DFT results

BEEF-vdW predicts that a (100) slab of Bi2 O2 Se1 (C2/c) (thickness t = 12.4 Å) has an ionization potential of 4.70 eV. As measured, Bi2 O2 Se1 (I4/mmm) has an ionisation energy of 5.1 eV (n-type, valence band level).